Simulation summary

* AlH2(MeCp) adsorbed on Al/Sc-terminated Al3Sc(111): detailed balance with unit sticking on r²SCAN+rVV10//rev-vdW-DF2 (remark: the same calculation in rev-vdW-DF2 missed its lab check on binding energies; some starts fell apart, so it may be short-lived) log10 of the thermal desorption rate constant k_des in s⁻¹ at 200 °C -2.2, log10 of the thermal desorption rate constant k_des in s⁻¹ at 300 °C 1.3, log10 of the thermal desorption rate constant k_des in s⁻¹ at 400 °C 3.7
* molecularly adsorbed cyclohexa-1,3-diene on rhodium (211), chd: 1,3-cyclohexadiene: detailed balance with unit sticking on RPBE//rev-vdW-DF2 (remark: the same calculation in rev-vdW-DF2 missed its lab check on binding energies) log10 of the thermal desorption rate constant k_des in s⁻¹ at 200 °C 2.1, log10 of the thermal desorption rate constant k_des in s⁻¹ at 300 °C 4.8, log10 of the thermal desorption rate constant k_des in s⁻¹ at 400 °C 6.7
* adsorbed CH3NCH2 on Si-terminated tetragonal MoSi2(112): detailed balance with unit sticking on optB88-vdW//rev-vdW-DF2 (remark: the same calculation in rev-vdW-DF2 missed its lab check on binding energies) log10 of the thermal desorption rate constant k_des in s⁻¹ at 200 °C 1.0, log10 of the thermal desorption rate constant k_des in s⁻¹ at 300 °C 3.9, log10 of the thermal desorption rate constant k_des in s⁻¹ at 400 °C 5.9
* SiF2/Ru(0001) adsorption system: detailed balance with unit sticking on optB88-vdW//rev-vdW-DF2 (remark: the same calculation in rev-vdW-DF2 missed its lab check on binding energies) log10 of the thermal desorption rate constant k_des in s⁻¹ at 200 °C -11.3, log10 of the thermal desorption rate constant k_des in s⁻¹ at 300 °C -6.5, log10 of the thermal desorption rate constant k_des in s⁻¹ at 400 °C -3.1
* HCHO/Co(0001) adsorption system: detailed balance with unit sticking on rev-vdW-DF2 (remark: this method missed its lab check on binding energies) log10 of the thermal desorption rate constant k_des in s⁻¹ at 200 °C 5.7, log10 of the thermal desorption rate constant k_des in s⁻¹ at 300 °C 7.7, log10 of the thermal desorption rate constant k_des in s⁻¹ at 400 °C 9.0
* adsorbed AlH2F on Al-terminated Al3Ta(110): detailed balance with unit sticking on rev-vdW-DF2 (remark: this method missed its lab check on binding energies) log10 of the thermal desorption rate constant k_des in s⁻¹ at 200 °C -3.7, log10 of the thermal desorption rate constant k_des in s⁻¹ at 300 °C -0.1, log10 of the thermal desorption rate constant k_des in s⁻¹ at 400 °C 2.4
* AlCl/Mo(111) adsorption system: detailed balance with unit sticking on r²SCAN+rVV10//rev-vdW-DF2 (remark: the same calculation in rev-vdW-DF2 missed its lab check on binding energies; some starts fell apart, so it may be short-lived) log10 of the thermal desorption rate constant k_des in s⁻¹ at 200 °C -27.2, log10 of the thermal desorption rate constant k_des in s⁻¹ at 300 °C -19.7, log10 of the thermal desorption rate constant k_des in s⁻¹ at 400 °C -14.4
* Al(N(CH3)2)2Cl adsorbed on a (100)-oriented, aluminum-terminated RuAl substrate: detailed balance with unit sticking on rev-vdW-DF2 (remark: this method missed its lab check on binding energies) log10 of the thermal desorption rate constant k_des in s⁻¹ at 200 °C -12.8, log10 of the thermal desorption rate constant k_des in s⁻¹ at 300 °C -7.1, log10 of the thermal desorption rate constant k_des in s⁻¹ at 400 °C -3.1
* CH2CO/W(110) adsorption system: detailed balance with unit sticking on optB88-vdW//rev-vdW-DF2 (remark: the same calculation in rev-vdW-DF2 missed its lab check on binding energies) log10 of the thermal desorption rate constant k_des in s⁻¹ at 200 °C -12.5, log10 of the thermal desorption rate constant k_des in s⁻¹ at 300 °C -7.2, log10 of the thermal desorption rate constant k_des in s⁻¹ at 400 °C -3.5
* NH3/Cu(111) adsorption system: detailed balance with unit sticking on optB88-vdW//rev-vdW-DF2 (remark: the same calculation in rev-vdW-DF2 missed its lab check on binding energies) log10 of the thermal desorption rate constant k_des in s⁻¹ at 200 °C 8.6, log10 of the thermal desorption rate constant k_des in s⁻¹ at 300 °C 9.6, log10 of the thermal desorption rate constant k_des in s⁻¹ at 400 °C 10.4
* C2H6 on N-terminated ε-TaN(10-11): detailed balance with unit sticking on r²SCAN+rVV10//rev-vdW-DF2 (remark: the same calculation in rev-vdW-DF2 missed its lab check on binding energies) log10 of the thermal desorption rate constant k_des in s⁻¹ at 200 °C 8.4, log10 of the thermal desorption rate constant k_des in s⁻¹ at 300 °C 9.6, log10 of the thermal desorption rate constant k_des in s⁻¹ at 400 °C 10.3
* atomic Br adsorbed on Si-terminated NbSi2(10-12): detailed balance with unit sticking on rev-vdW-DF2 (remark: this method missed its lab check on binding energies) log10 of the thermal desorption rate constant k_des in s⁻¹ at 200 °C -20.1, log10 of the thermal desorption rate constant k_des in s⁻¹ at 300 °C -14.1, log10 of the thermal desorption rate constant k_des in s⁻¹ at 400 °C -10.0
* adsorbed SiH2Cl2 on Si-terminated Mo3Si(110): detailed balance with unit sticking on rev-vdW-DF2 (remark: this method missed its lab check on binding energies; some starts fell apart, so it may be short-lived) log10 of the thermal desorption rate constant k_des in s⁻¹ at 200 °C 0.8, log10 of the thermal desorption rate constant k_des in s⁻¹ at 300 °C 3.6, log10 of the thermal desorption rate constant k_des in s⁻¹ at 400 °C 5.5
* SiCl2/Ni(111) adsorption system: detailed balance with unit sticking on r²SCAN+rVV10//rev-vdW-DF2 (remark: the same calculation in rev-vdW-DF2 missed its lab check on binding energies) log10 of the thermal desorption rate constant k_des in s⁻¹ at 200 °C -17.7, log10 of the thermal desorption rate constant k_des in s⁻¹ at 300 °C -11.8, log10 of the thermal desorption rate constant k_des in s⁻¹ at 400 °C -7.6
* RhI3* on the Si-terminated RhSi(011) surface (MnP structure type, axes b < a < c): detailed balance with unit sticking on rev-vdW-DF2 (remark: this method missed its lab check on binding energies) log10 of the thermal desorption rate constant k_des in s⁻¹ at 200 °C -35.7, log10 of the thermal desorption rate constant k_des in s⁻¹ at 300 °C -26.3, log10 of the thermal desorption rate constant k_des in s⁻¹ at 400 °C -19.8
* Ir(CH2CHCH2)3/Ir(211) adsorption system: detailed balance with unit sticking on r²SCAN+rVV10//rev-vdW-DF2 (remark: the same calculation in rev-vdW-DF2 missed its lab check on binding energies) log10 of the thermal desorption rate constant k_des in s⁻¹ at 200 °C -48.4, log10 of the thermal desorption rate constant k_des in s⁻¹ at 300 °C -36.6, log10 of the thermal desorption rate constant k_des in s⁻¹ at 400 °C -28.4
* TiI4/C54-TiSi2(111) (Si-terminated): detailed balance with unit sticking on optB88-vdW//rev-vdW-DF2 (remark: the same calculation in rev-vdW-DF2 missed its lab check on binding energies; some starts fell apart, so it may be short-lived) log10 of the thermal desorption rate constant k_des in s⁻¹ at 200 °C 2.8, log10 of the thermal desorption rate constant k_des in s⁻¹ at 300 °C 5.3, log10 of the thermal desorption rate constant k_des in s⁻¹ at 400 °C 7.0
* adsorbed Al(N(CH3)2)2Cl on the Al–Co-terminated (110) surface of CoAl: detailed balance with unit sticking on rev-vdW-DF2 (remark: this method missed its lab check on binding energies) log10 of the thermal desorption rate constant k_des in s⁻¹ at 200 °C -7.4, log10 of the thermal desorption rate constant k_des in s⁻¹ at 300 °C -2.7, log10 of the thermal desorption rate constant k_des in s⁻¹ at 400 °C 0.5
* HN(CH3)2 adsorbed on the Co/Si termination of CoSi(100): detailed balance with unit sticking on rev-vdW-DF2 (remark: this method missed its lab check on binding energies) log10 of the thermal desorption rate constant k_des in s⁻¹ at 200 °C 2.4, log10 of the thermal desorption rate constant k_des in s⁻¹ at 300 °C 4.9, log10 of the thermal desorption rate constant k_des in s⁻¹ at 400 °C 6.7
* adsorbed CH3Br on Si-terminated TaSi2(10-12): detailed balance with unit sticking on optB88-vdW//rev-vdW-DF2 (remark: the same calculation in rev-vdW-DF2 missed its lab check on binding energies) log10 of the thermal desorption rate constant k_des in s⁻¹ at 200 °C 10.9, log10 of the thermal desorption rate constant k_des in s⁻¹ at 300 °C 11.6, log10 of the thermal desorption rate constant k_des in s⁻¹ at 400 °C 12.0
* H2 adsorbed on Si-terminated TiSi(210) (axes b < c < a): detailed balance with unit sticking on rev-vdW-DF2 (remark: this method missed its lab check on binding energies) log10 of the thermal desorption rate constant k_des in s⁻¹ at 200 °C 11.3, log10 of the thermal desorption rate constant k_des in s⁻¹ at 300 °C 11.9, log10 of the thermal desorption rate constant k_des in s⁻¹ at 400 °C 12.2
* Ni(CH2CHCH2)Cp adsorbed on Ni-terminated δ-Ni2Si(100) (axes b < a < c): detailed balance with unit sticking on r²SCAN+rVV10//rev-vdW-DF2 (remark: the same calculation in rev-vdW-DF2 missed its lab check on binding energies) log10 of the thermal desorption rate constant k_des in s⁻¹ at 200 °C -19.0, log10 of the thermal desorption rate constant k_des in s⁻¹ at 300 °C -12.4, log10 of the thermal desorption rate constant k_des in s⁻¹ at 400 °C -7.8
* adsorbed HF on Si-terminated CoSi2(111): detailed balance with unit sticking on optB88-vdW//rev-vdW-DF2 (remark: the same calculation in rev-vdW-DF2 missed its lab check on binding energies) log10 of the thermal desorption rate constant k_des in s⁻¹ at 200 °C 11.6, log10 of the thermal desorption rate constant k_des in s⁻¹ at 300 °C 11.9, log10 of the thermal desorption rate constant k_des in s⁻¹ at 400 °C 12.1
* AlH2Cl adsorbed on Al/Rh-terminated RhAl(110): detailed balance with unit sticking on optB88-vdW//rev-vdW-DF2 (remark: the same calculation in rev-vdW-DF2 missed its lab check on binding energies) log10 of the thermal desorption rate constant k_des in s⁻¹ at 200 °C -14.8, log10 of the thermal desorption rate constant k_des in s⁻¹ at 300 °C -9.5, log10 of the thermal desorption rate constant k_des in s⁻¹ at 400 °C -5.8